Simulation summary

* Li2CuPS4 (space group I-4), gap: HSE06: the Bethe-Salpeter equation (on r²SCAN's bands, from HSE06's gap) photon energy of the first bright exciton (counted from HSE06's gap) 3.08 eV
* Li5SbO5 (space group C2/m, monoclinic), gap: HSE06: the Bethe-Salpeter equation (on r²SCAN's bands, from HSE06's gap) photon energy of the first bright exciton (counted from HSE06's gap) 4.32 eV